First-principles data

- Rh₃Na₃GeO₈ (R3̄m, no. 166): r2SCAN meta-GGA nearest neighbours (Ge–O) 1.92 Å, nearest neighbours (Rh–O) 2.05 Å, nearest neighbours (Na–O) 2.37 Å
- Eu₄As₂O (I4/mmm, no. 139): HSE06 hybrid DFT calculated gap of one spin 1.78 eV
- Hf2NbB6 (P6/mmm): r2SCAN meta-GGA states at the Fermi level 0.20 per eV per atom
- IrY₂Te (R3m, no. 160): r2SCAN+rVV10 states at the Fermi level 0.64 per eV per atom
- AlTiHf₂ (P4/mmm, no. 123): r2SCAN meta-GGA sizes of spin moments (with spin-orbit coupling, Ti) 0.59 μB
- BiSbP (P-1): r2SCAN+rVV10 field gradient Vzz (Bi) -19.4 ×10²¹ V/m², field gradient's asymmetry (Bi) 0.56, quadrupole coupling size (Bi) 197 MHz, highest NQR line (Bi) 32.1 MHz, field gradient Vzz (Sb) 9.56 ×10²¹ V/m², field gradient's asymmetry (Sb) 0.83
- CsLaO2 (P63/mmc): r2SCAN meta-GGA electron density of states mass 1.3 m_e, effective density of conduction states at 300 K 3.8e+19 per cm³, distance to the next conduction band 0.41 eV, hole mass 2.7 m_e, hole density of states mass 4.2 m_e, effective density of valence states at 300 K 2.1e+20 per cm³
- ZnRh₃Mn₂ (Cmmm, no. 65): r2SCAN meta-GGA shear modulus 77.6 GPa, Young's modulus 204 GPa, Poisson ratio 0.31, density 9.78 g/cm³, hydrostatic bulk modulus 182 GPa, universal anisotropy index 1.3
- cobalt digermanide (Pnnm, no. 58): r2SCAN meta-GGA reflectance (450 nm) 53 %, reflectance (550 nm) 52 %, reflectance (633 nm) 50 %, reflectance (650 nm) 49 %
- GaFe₆Si (P4/mmm, no. 123): r2SCAN meta-GGA shear modulus 72.8 GPa, Young's modulus 191 GPa, Poisson ratio 0.32, density 7.62 g/cm³, hydrostatic bulk modulus 173 GPa, universal anisotropy index 2.6
- Rh₃CaSi₂ (Imma, no. 74): r2SCAN meta-GGA unscreened plasma energy of free electrons 4.41 eV, least unscreened plasma energy over polarisations 2.13 eV, plasmonic quality −ε1/ε2 at 633 nm 0.07, sunlight absorbed by an opaque piece 43 %, daylight through a 10 nm film 30 %, mean interband ε2 from 800 to 2500 nm 23
- BeNaH₃ (P2₁/c, no. 14): HSE06 hybrid DFT calculated least direct gap 5.95 eV, calculated band gap with spin-orbit coupling 5.89 eV
- C₁₀H₄ClMnO₄S (P1̄, no. 2): r2SCAN+rVV10 mean Bader charge (Mn) 1.08 e, mean Bader charge (H) 0.08 e, mean Bader charge (C) 0.39 e, mean Bader charge (O) -1.19 e, mean Bader charge (S) -0.28 e, mean Bader charge (Cl) -0.26 e
- ZnCu₁₆Y₂ (R3m, no. 160): r2SCAN meta-GGA formation energy -0.13 eV per atom
- Au₉Ca₃Sb₂ (Immm, no. 71): r2SCAN meta-GGA width of hyperbolic range 0.00 eV, mean interband ε2 from 800 to 2500 nm 49
- K₂CsOCl (P4/mmm, no. 123): r2SCAN+rVV10 hole mass (in the ab plane) 15 m_e, hole mass (along c) 0.35 m_e
- SnPtCoO₆ (P4₂nm, no. 102): HSE06 hybrid DFT sizes of the largest moments within atomic spheres (Co) 3.10 μB, sizes of the largest moments within atomic spheres (Pt) 0.32 μB, sizes of the largest moments within atomic spheres (O) 0.27 μB
- RbKHg2Br6 (R3): r2SCAN+rVV10 nearest neighbours (Hg–Br) 2.77 Å, nearest neighbours (K–Br) 3.29 Å, nearest neighbours (Rb–Br) 3.37 Å
- PrHI₂ (R3m, no. 160): r2SCAN+rVV10 mean electron effective mass 0.89 electron masses
- UTl₂Br₅Cl (I4mm, no. 107): r2SCAN+rVV10 electron density of states mass 9.3 m_e, effective density of conduction states at 300 K 7.1e+20 per cm³, distance to the next conduction band of its spin 0.11 eV, hole density of states mass 22 m_e, effective density of valence states at 300 K 2.7e+21 per cm³, distance to the next valence band of its spin 0.22 eV
- PaRb₂Te₃O₁₂ (R3̄m, no. 166): r2SCAN meta-GGA electrons per atom (filled shells, Te 5s) 0.8, band centre from the Fermi level (filled shells, Te 5s) -11.10 eV, electrons per atom (filled shells, Te 5p) 1.2, band centre from the Fermi level (filled shells, Te 5p) -7.86 eV, electrons per atom (filled shells, O 2p) 4.8, band centre from the Fermi level (filled shells, O 2p) -4.65 eV
- Pd₆Te (R3̄m, no. 166): r2SCAN meta-GGA states at the Fermi level 0.67 per eV per atom
- Nb2Ni3Pt3 (R32): r2SCAN meta-GGA mean Bader basin volume (Nb) 12.6 Å³, mean Bader basin volume (Ni) 11.7 Å³, mean Bader basin volume (Pt) 17.7 Å³
- CoTiSc (P6̄2m, no. 189): r2SCAN meta-GGA mean interband ε2 from 800 to 2500 nm 26